DFT results

Sc2Ni2Zn (Immm) / SevenNet-0 (machine-learned potential) / V/N: 16.1 Å³ per atom
Cu11Mn3 (C2/m, #12) / GGA-PBEsol / formation energy: 0.08 eV per atom
GaNaGeO4 (I-4, #82) / HSE06 hybrid DFT / calculated smallest direct gap: 5.248 eV / harmonic mean of the directional hole effective masses: 2.456 m₀
Al3ScN4 (R3m, #160), -2.25% biaxial strain in the (11-20) plane / MACE-MPA-0 (machine-learned potential) / total energy per atom referenced to zero strain: 12.03 meV atom⁻¹ / mean in-plane stress (negative in compression): -7.116 GPa
Sr2AuSbO6 (C2/m) / GGA-PBEsol / V/N: 14.2 Å³ per atom
R-diniobium pentoxide / GGA-PBEsol / m_e*: 0.58 m₀; vs expt.: Nb2O5 (phase not stated): electron mass 3 m_e (density-of-states)
SnRh4Y2Mg2Si3 (P-1, #2), P-1 order with 42% unlike pairs / GGA-PBEsol / V/N: 17.2 Å³ per atom
Ru3Ge (P6_3/mmc, #194) / PET-OMat-S (machine-learned potential) / lowest ω_opt(Γ) (< 0 if imaginary): -53.31 1/cm
NiTaNb2W4 (C2/m), -2% biaxial strain in the (001) plane / PET-OMAD-S (machine-learned potential) / V/N: 15.5 Å³ per atom
ZnMgSe2 (P-6m2, #187) / r2SCAN meta-GGA / Hill-averaged shear modulus G_H: 19.44 GPa / E_VRH: 52.29 GPa / stiffness matrix element C11: 91.25 GPa / stiffness matrix element C12: 65.64 GPa / stiffness matrix element C13: 36.21 GPa
WC-type ruthenium monoboride, -0.8% uniaxial strain along [11-20] / r2SCAN meta-GGA / a-axis length: 2.859 Å / c-axis length: 2.850 Å / density ρ: 9.257 g/cm³ / nearest-neighbor distance averaged over all atoms: 2.176 Å / minimum distance from B to its nearest neighbors: 2.176 Å / longest B bond length in the first coordination shell: 2.181 Å; vs expt.: unstrained RuB (WC type, P-6m2): a = 2.852, c = 2.855 Å
Ga3AsSeS2 (Cm, #8) / r2SCAN+rVV10 / V/N: 23.1 Å³ per atom
Si2Se3 (P-31m, #162) / LDA+SOC / calculated band-gap energy: 0.00 eV
K2CaSnSe4 (P2/m) / HSEsol / calculated smallest direct gap: 0.704 eV
Y2AsTe (R-3m) / PET-OMat-S (machine-learned potential) / lowest ω_opt(Γ) (< 0 if imaginary): 116.0 1/cm
AgY5Se8 (I-4, #82), +3.38% shear strain between [001] and [100] / MS2 / onset of the high-absorption region (α ≥ 10/μm): 2.395 eV / reflectance (589 nm): 33.56 % / refractive index n (λ = 589 nm): 3.749 / k (589 nm): 0.140 / refractive index n (λ = 193 nm): 1.888 / k (193 nm): 1.978
CuLi4Br5 (R3m, #160) / AM05 (remark: doubtful: it includes the strain energy of another functional's geometry) / formation energy: -1.32 eV per atom
tetragonal LaVO4 (I41/amd) / GGA-PBEsol / Hill-averaged shear modulus G_H: 34.82 GPa / E_VRH: 94.97 GPa / stiffness matrix element C11: 198.8 GPa / stiffness matrix element C12: 38.26 GPa / stiffness matrix element C13: 77.88 GPa
cadmium diarsenide (I4_122, #98), -1% biaxial strain in the (110) plane / r2SCAN+D3(BJ) / median energy of optical excitations: 3.398 eV
RuCoCuAl (P4mm), +6.75% shear strain between [001] and [110] / rMS-RPBEl / near-Fermi-level density of states (DOS, window half-width ≈ 0.2 eV): 0.901 states/eV per atom / mean magnitude of the group velocity on the Fermi surface: 2.854 10⁵ m/s / spin polarisation in the vicinity of the Fermi level: -45.48 % / largest atomic spin magnetic moment: 1.234 Bohr magnetons
3R-calcium digermanide / DFT-LDA / V/N: 22.8 Å³ per atom
CoNb (Pmma, #51) / HSE06 hybrid DFT / calculated band-gap energy: 0.00 eV
Cu2CdSnTe4 (I-42m), +2.4% biaxial strain in the (110) plane / BEEF-vdW / total energy per atom referenced to zero strain: 7.723 meV atom⁻¹ / mean in-plane stress (negative in compression): 1.615 GPa
Cd3MgTeSe3 (R3m, #160) / MACE-MPA-0 (machine-learned potential) / lowest ω_opt(Γ) (< 0 if imaginary): 36.44 1/cm